Nb(CH3)* → Nb* + CH3* step on silicon-terminated NbSi2(10-12) by harmonic transition-state theory on rev-vdW-DF2 (remark: this method missed its lab check on barriers; the surface itself rearranges; the saddle has no imaginary mode on a rigid slab; an earlier saddle may be higher; the saddle is mainly another motion than the bond's breaking) => log10 of the backward rate constant in s⁻¹ (300 °C, per site at unit coverages) 7.4
RuI2* dissociation to RuI* + I* at the (0001) surface of ruthenium by harmonic transition-state theory on optB88-vdW//rev-vdW-DF2 (remark: the same calculation in rev-vdW-DF2 missed its lab check on barriers; a pose with a barely broken bond is lower) => log10 of the backward rate constant in s⁻¹ (300 °C, per site at unit coverages) 11.2
the reaction CH3* → CH2* + H* on Si-terminated TaSi2(10-12) by harmonic transition-state theory on r2SCAN+rVV10//rev-vdW-DF2 (remark: the same calculation in rev-vdW-DF2 missed its lab check on barriers; the surface itself rearranges) => log10 of the backward rate constant in s⁻¹ (300 °C, per site at unit coverages) 7.2
splitting of chemisorbed HCl into chlorine and hydrogen adatoms on Mo(110) pre-covered by chlorine at 8.9 atoms/nm², 1.12 nm² cell by harmonic transition-state theory on r2SCAN+rVV10//rev-vdW-DF2 (remark: the same calculation in rev-vdW-DF2 missed its lab check on clean surfaces' barriers; the layer rearranges into a higher form than its reference, and a lower one may exist; the barrier may be too high, as the path starts above the reactants' lowest state) => log10 of the backward rate constant in s⁻¹ (300 °C, per site at unit coverages) 0.8